pristine TiN(100) against an amorphous SiO2 surface carrying 4.1 OH groups per nm², initial uptake of dicarbonyl(methylcyclopentadienyl)(nitrosyl)molybdenum after the inhibitor butanethiol (100 Pa; a full layer wherever it stays), precursor at 10 Pa by transition-state theory on optB88-vdW//r2SCAN+rVV10 (no better than guessing on published processes) (remark: r2SCAN+rVV10 missed its lab check on sticking probabilities; first steps on ideal surfaces, not a film's selectivity; one patch of a glass that a learned potential made; the slab has a lower form; this approach missed its lab check on selectivity; uptake on TiN(100) may be too low) -> orders of magnitude in uptake-rate ratio, TiN(100) over SiO2, at 250 °C -34.8, orders of magnitude in uptake-rate ratio, TiN(100) over SiO2, at 350 °C -29.6